Simulation summary

## Sc2Ir5InSi2 (P4/mbm)
r²SCAN results
scandium electric field gradient (Vzz): 1.93 ×10²¹ V/m²
asymmetry parameter of the electric field gradient at Sc: 0.26
unsigned quadrupole coupling constant (QCC) of Sc: 10.3 MHz
highest Sc NQR frequency: 2.19 MHz
indium electric field gradient (Vzz): 1.59 ×10²¹ V/m²
asymmetry parameter of the electric field gradient at In: 0.00

## Ba3Ga5 (P6_3/mmc)
r²SCAN results
ε′(633 nm): 5.4
absorptive part ε2 of the complex permittivity for 633 nm light: 23

## AgBiSn2S4 (P2/m)
r²SCAN results
Fermi-level DOS including spin-orbit effects: 0.09 per eV per atom

## Sr2Pd3AsP2 (Immm)
r²SCAN results
L* value: 67
a* (CIELAB colour): 4
b* (CIELAB color): -1
CIELAB chroma C*: 4